PBEsol predicts that GeSn2N4 in P21/m has a shortest distance from N to its first shell of neighbours of 1.830 Å and a longest distance from N to its first shell of neighbours of 2.061 Å. PBEsol gives ZrNb2MoN4 in P2/m a shortest distance from N to its first shell of neighbours of 2.169 Å and a longest distance from N to its first shell of neighbours of 2.271 Å. PBE+D3(BJ) gives monoclinic InVN2Cl2 in Cm, monoclinic a shortest distance from N to its first shell of neighbours of 1.647 Å and a longest distance from N to its first shell of neighbours of 2.148 Å. PBEsol predicts that monoclinic SrCu2N2 in P2/m, monoclinic has a shortest distance from N to its first shell of neighbours of 1.837 Å and a longest distance from N to its first shell of neighbours of 2.022 Å. PBEsol predicts that monoclinic Ta2W2MoN5 in C2, monoclinic has a shortest distance from N to its first shell of neighbours of 2.170 Å and a longest distance from N to its first shell of neighbours of 2.220 Å. LDA gives monoclinic Ge2SiN4 in P2_1/m, monoclinic a shortest distance from N to its first shell of neighbours of 1.722 Å and a longest distance from N to its first shell of neighbours of 1.845 Å. PBEsol gives rhombohedral ZnGeN2 in R3m, rhombohedral (+1% [0001] uniaxial strain) (remark: doubtful) a shortest distance from N to its first shell of neighbours of 1.783 Å. r2SCAN gives monoclinic YSc4InN6 in Cm, monoclinic a shortest distance from N to its first shell of neighbours of 2.211 Å and a longest distance from N to its first shell of neighbours of 2.402 Å. PBEsol predicts that La5N4Sb in C2/m has a shortest distance from N to its first shell of neighbours of 2.390 Å and a longest distance from N to its first shell of neighbours of 2.732 Å. PBEsol predicts that ZrTi7N8 in P2/m has a shortest distance from N to its first shell of neighbours of 2.070 Å and a longest distance from N to its first shell of neighbours of 2.203 Å. PBE+D3(BJ) predicts that AlNbN2Br2 in Pm has a shortest distance from N to its first shell of neighbours of 1.915 Å and a longest distance from N to its first shell of neighbours of 1.989 Å. PBE gives monoclinic Al4N3P in Pm, monoclinic a shortest distance from N to its first shell of neighbours of 1.869 Å and a longest distance from N to its first shell of neighbours of 2.036 Å. PBEsol gives tetragonal HfTa2Nb2N5 in I4mm, tetragonal (biaxially strained by +0.75% in the (001) plane) (remark: doubtful) a shortest distance from N to its first shell of neighbours of 2.141 Å. PBEsol predicts that YSc2InN4 in P2/m has a shortest distance from N to its first shell of neighbours of 2.232 Å and a longest distance from N to its first shell of neighbours of 2.397 Å. PBEsol predicts that monoclinic YSc2Ga3N6 in C2, monoclinic has a shortest distance from N to its first shell of neighbours of 2.051 Å and a longest distance from N to its first shell of neighbours of 2.331 Å. r2SCAN gives monoclinic Ti2V2CN in C2/m, monoclinic a shortest distance from N to its first shell of neighbours of 1.993 Å and a longest distance from N to its first shell of neighbours of 2.069 Å. r2SCAN predicts that monoclinic NbMo3N4 in P2/m, monoclinic has a shortest distance from N to its first shell of neighbours of 2.173 Å and a longest distance from N to its first shell of neighbours of 2.202 Å. PBEsol predicts that monoclinic SnGeSiN4 in Cm, monoclinic has a shortest distance from N to its first shell of neighbours of 1.779 Å and a longest distance from N to its first shell of neighbours of 2.138 Å. rVV10 gives monoclinic AlB3N4 in C2/m, monoclinic a shortest distance from N to its first shell of neighbours of 1.445 Å and a longest distance from N to its first shell of neighbours of 1.560 Å. PBEsol gives monoclinic GeSiN2O in Cm, monoclinic a shortest distance from N to its first shell of neighbours of 1.724 Å and a longest distance from N to its first shell of neighbours of 1.847 Å. r2SCAN gives monoclinic Ta5NbN3 in Cm, monoclinic a shortest distance from N to its first shell of neighbours of 2.140 Å and a longest distance from N to its first shell of neighbours of 2.177 Å. PBEsol gives monoclinic Y2ScInN4 in P2/m, monoclinic a shortest distance from N to its first shell of neighbours of 2.304 Å and a longest distance from N to its first shell of neighbours of 2.426 Å. PBEsol gives monoclinic SnGe3Si2N8 in Pm, monoclinic a shortest distance from N to its first shell of neighbours of 1.706 Å and a longest distance from N to its first shell of neighbours of 2.008 Å. PBEsol gives monoclinic Sc5InN6 in P2/m, monoclinic a shortest distance from N to its first shell of neighbours of 2.191 Å and a longest distance from N to its first shell of neighbours of 2.320 Å.